Relaxed structures from a DFT study of the gas-phase protolysis NbCl5 + HBr → NbBrCl4 + HCl

They can include metastable forms and fragments. Learned potentials proposed many of the starting structures.

A free molecule (1 Br, 4 Cl and 1 Nb atoms, singlet), relaxed in ωB97X-D3(BJ):
6
pbc="F F F"
Nb -0.025 -0.002 0.016
Br 1.971 0.137 -1.315
Cl 0.724 -1.978 0.93
Cl -0.064 0.93 2.067
Cl -0.77 1.977 -0.895
Cl -1.837 -1.064 -0.801
